{"compound": "Fe5Co4Ge(010)", "space_group": "Cmmm", "method": "r2SCAN", "surface energy [J/m²]": 2.37}
{"compound": "ScTa2N", "space_group": "I4/mmm", "system": "(110) surface", "method": "r2SCAN", "surface energy [J/m²]": 2.02}
{"compound": "LiBa2ScSi2", "space_group": "P-4m2", "system": "(001) surface", "method": "r2SCAN", "surface energy [J/m²]": 0.30}
{"compound": "Cu3Ga(10-10)", "space_group": "P63/mmc", "method": "r2SCAN+rVV10", "surface energy [J/m²]": 1.53}
{"compound": "WGa4(111)", "space_group": "Im-3m", "method": "r2SCAN", "surface energy [J/m²]": 1.59}
{"compound": "Ti2TaB6", "space_group": "R-3m", "system": "(20-25) surface", "method": "r2SCAN", "surface energy [J/m²]": 3.14}
{"compound": "Mn5Ga2N(010)", "space_group": "Cmmm", "method": "r2SCAN", "surface energy [J/m²]": 1.05}
{"compound": "Pd4Bi(10-11)", "space_group": "R-3m", "method": "r2SCAN", "surface energy [J/m²]": 1.16}